| Formula | Symmetry | System | Theory | Magnetic-ion contribution to the states at the poorer edge of the DMFT gap (0 if there is no gap or a wide band sets it) [%] |
|---|---|---|---|---|
| Mn₅GeSi₂ | Amm2 | double counting: fixed, kelvin: 600 | r2SCAN+DMFT at 600 K with a fixed double counting | 0.00 |
| Hf₂Re₃Mn | P6₃/mmc | double counting: fixed, kelvin: 600 | r2SCAN+DMFT at 600 K with a fixed double counting | 0.00 |
| ThCr2Si2-type LaCo₂Si₂ | - | double counting: fixed, kelvin: 600 | r2SCAN+DMFT at 600 K with a fixed double counting | 0.00 |
| ThFe₂Ge₂ | I4/mmm | double counting: fixed, kelvin: 600 | r2SCAN+DMFT at 600 K with a fixed double counting | 0.00 |
| Co₂₄Pt₅ | I4̄3m | j: 1.25, double counting: fixed, kelvin: 600 | r2SCAN+DMFT at 600 K with J = 1.25 eV and a fixed double counting | 0.00 |
| GaRuO₄ | P2₁/c | double counting: following, kelvin: 600 | r2SCAN+DMFT at 600 K | 0.00 |
| Co4Ni15Ge | P4/mmm | double counting: fixed, kelvin: 600 | r2SCAN+DMFT at 600 K with a fixed double counting | 0.00 |
| VGe₂ | P6₂22 | double counting: fixed, kelvin: 600 | r2SCAN+DMFT at 600 K with a fixed double counting | 0.00 |
| antiperovskite Mn₃ZnN | Pm3̄m | double counting: fixed, kelvin: 600 | r2SCAN+DMFT at 600 K with a fixed double counting | 0.00 |
| B2 MnNi | Pm3̄m | double counting: fixed, kelvin: 600 | r2SCAN+DMFT at 600 K with a fixed double counting | 0.00 |
| cubic perovskite SrFeO3 | Pm-3m | double counting: following, kelvin: 600 | r2SCAN+DMFT at 600 K | 0.00 |
| Mn₃C₂ | R3̄c | double counting: fixed, kelvin: 600 | r2SCAN+DMFT at 600 K with a fixed double counting | 0.00 |
| Ti₂Mn₄Al₃ | P3̄m1 | double counting: fixed, kelvin: 600 | r2SCAN+DMFT at 600 K with a fixed double counting | 0.00 |
| Co₈Ga | I4/mmm | j: 1.1, double counting: fixed, kelvin: 600 | r2SCAN+DMFT at 600 K with J = 1.1 eV and a fixed double counting | 0.00 |
| Y₆MnBi₂ | P6̄2m | double counting: fixed, kelvin: 600 | r2SCAN+DMFT at 600 K with a fixed double counting | 0.00 |
| Fe₉Co₇ | Pm3̄m | double counting: fixed, kelvin: 600 | r2SCAN+DMFT at 600 K with a fixed double counting | 0.00 |
| MnFe₅ | Amm2 | double counting: fixed, kelvin: 600 | r2SCAN+DMFT at 600 K with a fixed double counting | 0.00 |
| Heusler Co2ZrSn | Fm-3m | double counting: fixed, kelvin: 600 | r2SCAN+DMFT at 600 K with a fixed double counting | 0.00 |
| Fe₃B₂ | P4/mbm | double counting: fixed, kelvin: 600 | r2SCAN+DMFT at 600 K with a fixed double counting | 0.00 |
| InIrO₄ | P2₁/c | double counting: following, kelvin: 600 | r2SCAN+DMFT at 600 K | 0.00 |
| TaCoIr | P6₃/mmc | double counting: fixed, kelvin: 600 | r2SCAN+DMFT at 600 K with a fixed double counting | 0.00 |
| Fe₂Pd | Fd3̄m | double counting: fixed, kelvin: 600 | r2SCAN+DMFT at 600 K with a fixed double counting | 0.00 |
| HfFeGe | P6̄2m | double counting: fixed, kelvin: 600 | r2SCAN+DMFT at 600 K with a fixed double counting | 0.00 |
| CuNi₃O₆ | Cmmm | double counting: following, kelvin: 600 | r2SCAN+DMFT at 600 K | 0.00 |
| W₃Mn₃B₄ | Amm2 | double counting: fixed, kelvin: 600 | r2SCAN+DMFT at 600 K with a fixed double counting | 0.00 |
| Ca₄CoO₆ | R3̄c | double counting: following, kelvin: 600 | r2SCAN+DMFT at 600 K | 73 |
| Ta2Fe3Ge | P63/mmc | double counting: fixed, kelvin: 600 | r2SCAN+DMFT at 600 K with a fixed double counting | 0.00 |
| cubic NiO | - | double counting: following, kelvin: 600 | r2SCAN+DMFT at 600 K | 0.00 |
| Gd2Mo2O7 | Fd-3m | double counting: following, kelvin: 600 | r2SCAN+DMFT at 600 K | 0.00 |
| Mn₄Fe₃Al₂ | P1̄ | double counting: fixed, kelvin: 600 | r2SCAN+DMFT at 600 K with a fixed double counting | 0.00 |
| Ti₂NbO₆ | P3̄1m | double counting: following, kelvin: 600 | r2SCAN+DMFT at 600 K | 0.00 |
| VAu₄ | I4/m | double counting: fixed, kelvin: 600 | r2SCAN+DMFT at 600 K with a fixed double counting | 0.00 |